Simulation summary

formula & symmetry & theory & mixing enthalpy with respect to F-43m Li2BeSn and F-43m Li2BeGe [meV/atom] \\
\hline
cubic Li8Be4SnGe3 & P-43m & PBEsol & 9.590 \\